[DD-PBE0 on HSE06 geometries] 4H-SiC, V_{C}-V_{C}, 4H polytype, charge -1, spin 1/2, on the quasi-cubic site of C and the quasi-cubic site of C, about C1 symmetry, nucleus: C with 4 Si at 1.88 to 1.90 Å, 1.88 Å from the atom with the most spin: ¹³C Fermi contact term a = 16.7 MHz, dipolar part of the ¹³C hyperfine interaction, (A∥ − A_iso)/2 = 3.46 MHz, N↑ − N↓ in the atom's Voronoi cell = 0.039 electrons